the surface dissociation step CCCC(ad) → 2 C2(ad) on ruthenium(101̄5) was studied in harmonic transition-state theory on rev-vdW-DF2 (remark: this method missed its lab check on barriers), where its lg(k_fwd/s⁻¹) at 200 °C equals 8.1, its lg(k_fwd/s⁻¹) at 300 °C equals 9.0, its lg(k_fwd/s⁻¹) at 400 °C equals 9.7 and its log10(k_rev/s⁻¹) at 300 °C, per site at unit coverages equals -1.6.

Within harmonic transition-state theory on RPBE//rev-vdW-DF2, H elimination from adsorbed cyclo[CH₂CH₂CH₂CH₂CH] to adsorbed cyclo[CH₂CH₂CH₂CHCH] plus adsorbed H on the Si-terminated NbSi₂(101̄2) surface is found to have a lg(k_fwd/s⁻¹) at 200 °C of 1.2, a lg(k_fwd/s⁻¹) at 300 °C of 3.3, a lg(k_fwd/s⁻¹) at 400 °C of 4.7 and a log10(k_rev/s⁻¹) at 300 °C, per site at unit coverages of 6.0.

Within harmonic transition-state theory on rev-vdW-DF2, the reaction CH2CH* → CH2* + CH* on Mo(321) (remark: this method missed its lab check on barriers; the barrier may be too low, as DFT didn't follow the whole path) is found to have a lg(k_fwd/s⁻¹) at 200 °C of 5.5, a lg(k_fwd/s⁻¹) at 300 °C of 6.9, a lg(k_fwd/s⁻¹) at 400 °C of 8.0 and a log10(k_rev/s⁻¹) at 300 °C, per site at unit coverages of 4.4.

the reaction CH3O* → CH3* + O* on Si-terminated C49-TiSi2(021) (axes a < c < b) was studied in harmonic transition-state theory on rev-vdW-DF2 (remark: this method missed its lab check on barriers), where its lg(k_fwd/s⁻¹) at 200 °C equals -2.1, its lg(k_fwd/s⁻¹) at 300 °C equals 0.6, its lg(k_fwd/s⁻¹) at 400 °C equals 2.5 and its log10(k_rev/s⁻¹) at 300 °C, per site at unit coverages equals -9.8.

Within harmonic transition-state theory on RPBE//rev-vdW-DF2, the reaction Co(CO)3(NO)* → Co(CO)3* + NO* on Si-terminated CoSi2(111) precovered with 16.1 Si per nm² (1.12 nm² cell) (remark: the reactant is unbound in this method, so this means little) is found to have a lg(k_fwd/s⁻¹) at 200 °C of 4.1, a lg(k_fwd/s⁻¹) at 300 °C of 5.7 and a lg(k_fwd/s⁻¹) at 400 °C of 6.8.

Within harmonic transition-state theory on RPBE//rev-vdW-DF2, surface decomposition of SiBrI₃* to SiBrI₂* + I* on the Si termination of Mo₃Si(110) (remark: the barrier may be too low, as DFT didn't follow the whole path; it probably has a faster way to split) is found to have a lg(k_fwd/s⁻¹) at 200 °C of 10.4, a lg(k_fwd/s⁻¹) at 300 °C of 10.8, a lg(k_fwd/s⁻¹) at 400 °C of 11.1, a log10(k_rev/s⁻¹) at 300 °C, per site at unit coverages of 4.7 and a log10 of the reactive uptake coefficient per gas-surface collision at T = 300 °C of -0.2.

AlH₂(CH₃)* → AlH₂* + CH₃* on Al/Ni-terminated NiAl(110) was studied in harmonic transition-state theory on rev-vdW-DF2 (remark: this method missed its lab check on barriers), where its lg(k_fwd/s⁻¹) at 200 °C equals 3.8, its lg(k_fwd/s⁻¹) at 300 °C equals 5.3, its lg(k_fwd/s⁻¹) at 400 °C equals 6.3, its log10(k_rev/s⁻¹) at 300 °C, per site at unit coverages equals 11.6 and its log10 of the reactive uptake coefficient per gas-surface collision at T = 300 °C equals 0.0.

Within harmonic transition-state theory on r2SCAN+rVV10//rev-vdW-DF2, the reaction CH3N* → CH2N* + H* on Si-terminated TiSi(210) (axes b < c < a) (remark: the same calculation in rev-vdW-DF2 missed its lab check on barriers) is found to have a lg(k_fwd/s⁻¹) at 200 °C of 5.0, a lg(k_fwd/s⁻¹) at 300 °C of 6.3, a lg(k_fwd/s⁻¹) at 400 °C of 7.2 and a log10(k_rev/s⁻¹) at 300 °C, per site at unit coverages of 10.9.

Within harmonic transition-state theory on rev-vdW-DF2, the reaction CHCH(C)O* → CHCHO* + C* on Rh(211) (remark: this method missed its lab check on barriers) is found to have a lg(k_fwd/s⁻¹) at 200 °C of 8.9, a lg(k_fwd/s⁻¹) at 300 °C of 9.7, a lg(k_fwd/s⁻¹) at 400 °C of 10.2 and a log10(k_rev/s⁻¹) at 300 °C, per site at unit coverages of 0.8.

C₂H₅(ads) → CH₃(ads) + CH₂(ads) on IrSi(011) with Si termination, axes b < a < c was studied in harmonic transition-state theory on r2SCAN+rVV10//rev-vdW-DF2 (remark: the same calculation in rev-vdW-DF2 missed its lab check on barriers), where its lg(k_fwd/s⁻¹) at 200 °C equals -8.2, its lg(k_fwd/s⁻¹) at 300 °C equals -4.5, its lg(k_fwd/s⁻¹) at 400 °C equals -2.0 and its log10(k_rev/s⁻¹) at 300 °C, per site at unit coverages equals -5.6.

Within harmonic transition-state theory on RPBE//rev-vdW-DF2, the decomposition of chemisorbed or physisorbed CH₃NHC to surface-bound CH₃NC and H on Al/Co-terminated CoAl(110) is found to have a lg(k_fwd/s⁻¹) at 200 °C of -1.3, a lg(k_fwd/s⁻¹) at 300 °C of 1.2, a lg(k_fwd/s⁻¹) at 400 °C of 2.9 and a log10(k_rev/s⁻¹) at 300 °C, per site at unit coverages of -0.2.

Ti(NH)Br₂* → TiBr₂* + NH* on N/Ti-terminated TiN(100) was studied in harmonic transition-state theory on rev-vdW-DF2 (remark: this method missed its lab check on barriers; the saddle has no imaginary mode on a rigid slab; the barrier may be too low, as DFT didn't follow the whole path), where its lg(k_fwd/s⁻¹) at 200 °C equals -15.9, its lg(k_fwd/s⁻¹) at 300 °C equals -10.9, its lg(k_fwd/s⁻¹) at 400 °C equals -7.4 and its log10(k_rev/s⁻¹) at 300 °C, per site at unit coverages equals 6.3.

the dissociation of adsorbed CCN into adsorbed C2 and N on Ir(111) was studied in harmonic transition-state theory on optB88-vdW//rev-vdW-DF2 (remark: the same calculation in rev-vdW-DF2 missed its lab check on barriers), where its lg(k_fwd/s⁻¹) at 200 °C equals -14.3, its lg(k_fwd/s⁻¹) at 300 °C equals -9.7, its lg(k_fwd/s⁻¹) at 400 °C equals -6.4 and its log10(k_rev/s⁻¹) at 300 °C, per site at unit coverages equals -2.0.

the reaction Ti(CH3)2Cp2* + H* → Ti(CH3)2(Cp)* + CpH* on Al-terminated Al3Ti(110) was studied in harmonic transition-state theory on r2SCAN+rVV10//rev-vdW-DF2 (remark: the same calculation in rev-vdW-DF2 missed its lab check on barriers; may include the slab's own magnetism; only an estimate, as no saddle converged), where its 200 °C forward rate constant per site at unit coverages, log10(k/s⁻¹) equals -5.7, its 300 °C forward rate constant per site at unit coverages, log10(k/s⁻¹) equals -2.3, its 400 °C forward rate constant per site at unit coverages, log10(k/s⁻¹) equals 0.1 and its log10(k_rev/s⁻¹) at 300 °C, per site at unit coverages equals -4.4.

the reaction CO* → C* + O* on Si-terminated tetragonal WSi2(112) was studied in harmonic transition-state theory on RPBE//rev-vdW-DF2 (remark: the surface itself rearranges), where its lg(k_fwd/s⁻¹) at 200 °C equals 0.5, its lg(k_fwd/s⁻¹) at 300 °C equals 2.5, its lg(k_fwd/s⁻¹) at 400 °C equals 3.9, its log10(k_rev/s⁻¹) at 300 °C, per site at unit coverages equals -0.3 and its log10 of the reactive uptake coefficient per gas-surface collision at T = 300 °C equals -10.6.

the dissociation of adsorbed CH₃CH₂CH₂ into adsorbed CH₃CHCH₂ and H on Cu(111) was studied in harmonic transition-state theory on optB88-vdW//rev-vdW-DF2 (remark: the same calculation in rev-vdW-DF2 missed its lab check on barriers), where its lg(k_fwd/s⁻¹) at 200 °C equals 6.5, its lg(k_fwd/s⁻¹) at 300 °C equals 7.6, its lg(k_fwd/s⁻¹) at 400 °C equals 8.3 and its log10(k_rev/s⁻¹) at 300 °C, per site at unit coverages equals 6.8.

the dissociation of adsorbed CH₃NH into adsorbed CH₃N and H on W(110) was studied in harmonic transition-state theory on optB88-vdW//rev-vdW-DF2 (remark: the same calculation in rev-vdW-DF2 missed its lab check on barriers), where its lg(k_fwd/s⁻¹) at 200 °C equals 9.7, its lg(k_fwd/s⁻¹) at 300 °C equals 10.4, its lg(k_fwd/s⁻¹) at 400 °C equals 10.9 and its log10(k_rev/s⁻¹) at 300 °C, per site at unit coverages equals -0.2.

the reaction Ta(N(CH3)2)5(NH3)* → Ta(N(CH3)2)5* + NH3* on N-terminated ε-TaN(10-11) was studied in harmonic transition-state theory on r2SCAN+rVV10//rev-vdW-DF2 (remark: the same calculation in rev-vdW-DF2 missed its lab check on barriers), where its lg(k_fwd/s⁻¹) at 200 °C equals 12.1, its lg(k_fwd/s⁻¹) at 300 °C equals 12.2, its lg(k_fwd/s⁻¹) at 400 °C equals 12.3 and its log10(k_rev/s⁻¹) at 300 °C, per site at unit coverages equals -9.0.

Within harmonic transition-state theory on rev-vdW-DF2, the reaction Ti(CH3CH(CH2)CH3)I3* → Ti(CH3C(CH2)CH3)I3* + H* on Al-terminated γ-TiAl(110) (remark: this method missed its lab check on barriers; further bonds break past the saddle) is found to have a lg(k_fwd/s⁻¹) at 200 °C of 3.5, a lg(k_fwd/s⁻¹) at 300 °C of 5.2, a lg(k_fwd/s⁻¹) at 400 °C of 6.4 and a log10(k_rev/s⁻¹) at 300 °C, per site at unit coverages of 5.7.

Within harmonic transition-state theory on optB88-vdW//rev-vdW-DF2, the reaction Al(CH3CH(CH2)CH3)2(acac)* → Al(CH3CH(CH2)CH3)(acac)* + CH3CH(CH2)CH3* on Al-terminated θ-CuAl2(001) (acac: acetylacetonate) (remark: the same calculation in rev-vdW-DF2 missed its lab check on barriers; the saddle has no imaginary mode on a rigid slab) is found to have a lg(k_fwd/s⁻¹) at 200 °C of 5.4, a lg(k_fwd/s⁻¹) at 300 °C of 6.7, a lg(k_fwd/s⁻¹) at 400 °C of 7.6, a log10(k_rev/s⁻¹) at 300 °C, per site at unit coverages of 3.1 and a log10 of the reactive uptake coefficient per gas-surface collision at T = 300 °C of 0.0.

the reaction CH2NH* → CHNH* + H* on Si-terminated tetragonal MoSi2(112) was studied in harmonic transition-state theory on optB88-vdW//rev-vdW-DF2 (remark: the same calculation in rev-vdW-DF2 missed its lab check on barriers), where its lg(k_fwd/s⁻¹) at 200 °C equals 2.0, its lg(k_fwd/s⁻¹) at 300 °C equals 3.9, its lg(k_fwd/s⁻¹) at 400 °C equals 5.3, its log10(k_rev/s⁻¹) at 300 °C, per site at unit coverages equals 5.9 and its log10 of the reactive uptake coefficient per gas-surface collision at T = 300 °C equals 0.0.

the reaction Al(CH3CH(CH2)CH3)3Cl* + ScCp2* → Sc(CH3CH(CH2)CH3)Cp2* + Al(CH3CH(CH2)CH3)2Cl* on Al/Sc-terminated Al3Sc(111) was studied in harmonic transition-state theory on optB88-vdW//rev-vdW-DF2 (remark: the same calculation in rev-vdW-DF2 missed its lab check on barriers), where its 200 °C forward rate constant per site at unit coverages, log10(k/s⁻¹) equals -3.0, its 300 °C forward rate constant per site at unit coverages, log10(k/s⁻¹) equals -0.5 and its 400 °C forward rate constant per site at unit coverages, log10(k/s⁻¹) equals 1.4.

the reaction Pt(CH3C(O)CHC(CH2)O)* → Pt* + CH3C(O)CHC(CH2)O* on Si-terminated PtSi(011) (axes b < a < c) was studied in harmonic transition-state theory on RPBE//rev-vdW-DF2, where its lg(k_fwd/s⁻¹) at 200 °C equals 9.0, its lg(k_fwd/s⁻¹) at 300 °C equals 9.6, its lg(k_fwd/s⁻¹) at 400 °C equals 10.0 and its log10(k_rev/s⁻¹) at 300 °C, per site at unit coverages equals 10.7.

Within harmonic transition-state theory on r2SCAN+rVV10//rev-vdW-DF2, bond scission in HfCl₄* yielding HfCl₃* + Cl* on Si-terminated HfSi(210) (axes chosen so that b < c < a) (remark: the same calculation in rev-vdW-DF2 missed its lab check on barriers) is found to have a lg(k_fwd/s⁻¹) at 200 °C of 8.2, a lg(k_fwd/s⁻¹) at 300 °C of 9.0, a lg(k_fwd/s⁻¹) at 400 °C of 9.5, a log10(k_rev/s⁻¹) at 300 °C, per site at unit coverages of 8.5 and a log10 of the reactive uptake coefficient per gas-surface collision at T = 300 °C of 0.0.